{"formula": "Bi2SbGaS6", "sg": "R3m, no. 160", "xc": "HSE06+D3(BJ)", "average electron effective mass [m_0]": 0.27}
{"formula": "ordered Tl2CSe0.5S2.5", "sg": "C2, no. 5", "xc": "PBEsol", "remark": "doubtful", "average electron effective mass [m_0]": 1.53}
{"formula": "Xe", "sg": "P63/mmc", "case": "at 4.5 GPa", "xc": "rVV10", "average electron effective mass [m_0]": 0.28}
{"formula": "PbSnS2", "sg": "Amm2", "case": "+1% biaxial strain in the (001) plane", "xc": "r2SCAN+rVV10", "average electron effective mass [m_0]": 0.22}
{"formula": "Cs4WO5", "sg": "I4, no. 79", "xc": "PBEsol", "average electron effective mass [m_0]": 0.50}
{"formula": "C6H18N8O6S2", "sg": "P-1, no. 2", "case": "-3.6% biaxial strain in (001), no Poisson relaxation", "xc": "rVV10", "average electron effective mass [m_0]": 2.21}
{"formula": "Ga8AsP3Sb4", "sg": "C2", "xc": "PBEsol", "average electron effective mass [m_0]": 0.04}
{"formula": "CsTlVF2Br4", "sg": "I-4m2, no. 119", "xc": "PBEsol", "remark": "doubtful", "average electron effective mass [m_0]": 8.91}
{"formula": "ordered Rb0.5Li0.5HBrCl", "sg": "C2, no. 5", "case": "[010] axis strained uniaxially by +2.4%", "xc": "r²SCAN", "average electron effective mass [m_0]": 0.44}
{"formula": "C4H9NO4Se", "sg": "Pc, no. 7", "case": "(001) biaxial strain, ε = -0.8%", "xc": "HSE06+D3(BJ)", "remark": "doubtful", "average electron effective mass [m_0]": 2.60}
{"formula": "MnGeO2", "sg": "Cmc21, no. 36", "case": "(010) biaxial strain, ε = +2%", "xc": "r2SCAN+rVV10", "average electron effective mass [m_0]": 0.49}
{"formula": "CsH", "sg": "Pm-3m, no. 221", "case": "(111) biaxial strain, ε = +1%", "xc": "PBEsol", "average electron effective mass [m_0]": 0.38}
{"formula": "C16H22N2O4S", "sg": "P1, no. 1", "case": "under 2 GPa", "xc": "HLE17", "average electron effective mass [m_0]": 1.30}
{"formula": "ordered CsHgBrI1.5Cl0.5", "sg": "Pm, no. 6", "xc": "SOGGA", "remark": "doubtful: the result may have an error that comes from the set-up or the analysis", "average electron effective mass [m_0]": 0.49}
{"formula": "Ge2H8N2", "sg": "P21/c", "xc": "HSE06+D3", "average electron effective mass [m_0]": 0.64}
{"formula": "gamma-TaNO", "xc": "TASK", "average electron effective mass [m_0]": 1.17}
{"formula": "icosahedral boron arsenide (B6As)", "xc": "LDA", "average electron effective mass [m_0]": 0.34}
{"formula": "N", "sg": "C2/c, no. 15", "case": "under 2 GPa", "xc": "LDA", "average electron effective mass [m_0]": 1.69}
{"formula": "Ag2MgC2O6", "sg": "R-3", "xc": "PBEsol", "average electron effective mass [m_0]": 0.59}
{"formula": "C4H8N2O2Se", "sg": "P-1", "case": "-3% uniaxial strain along [010]", "xc": "r2SCAN+D3(BJ)", "remark": "doubtful", "average electron effective mass [m_0]": 3.72}
{"formula": "PoBiBr", "sg": "P3m1, no. 156", "case": "[11-20] axis strained uniaxially by +3%", "xc": "r2SCAN+rVV10", "average electron effective mass [m_0]": 0.14}
{"formula": "Pb3Sc2O6", "sg": "I4/mmm, no. 139", "xc": "SG4", "average electron effective mass [m_0]": 0.41}
{"formula": "Ba4Ta2O9", "sg": "P63/m", "case": "at 12 GPa", "xc": "optPBE-vdW", "average electron effective mass [m_0]": 1.77}
{"formula": "Sb4Ta2O11", "sg": "P-1, no. 2", "case": "(001) biaxial strain, ε = -1.5%", "xc": "PBEsol", "average electron effective mass [m_0]": 0.96}
{"formula": "SrHOF", "sg": "P63mc, no. 186", "case": "sheared by +3% between the [1-100] and [11-20] axes", "xc": "PBEsol", "average electron effective mass [m_0]": 0.49}
{"formula": "C26H12Se8", "sg": "P-1, no. 2", "case": "fixed C26H12S8 cell", "xc": "HSE06+D3(BJ)", "average electron effective mass [m_0]": 2.55}
{"formula": "Kr", "sg": "Fm-3m, no. 225", "xc": "HSE06+D3", "average electron effective mass [m_0]": 0.53, "experiment": "Kr (solid, Fm-3m): electron mass 0.5 m_e (from Wannier series of methyl iodide impurity, impurity absorption spectra)"}
{"formula": "Al3AsS3", "sg": "Cm, no. 8", "xc": "PBEsol", "average electron effective mass [m_0]": 0.39}
{"formula": "Mg3Ga2O6", "sg": "R3m, no. 160", "xc": "optPBE-vdW", "average electron effective mass [m_0]": 0.30}
{"formula": "Li7TaO6", "sg": "R3, no. 146", "xc": "mBJ", "remark": "doubtful", "average electron effective mass [m_0]": 4.65}
{"formula": "C3H20N4O10", "sg": "Fmm2, no. 42", "case": "under 3 GPa", "xc": "PBEsol+D3", "average electron effective mass [m_0]": 1.74}
{"formula": "ordered Hf0.25Ti0.75O2", "sg": "Immm, no. 71", "xc": "PBEsol", "remark": "doubtful", "average electron effective mass [m_0]": 0.99}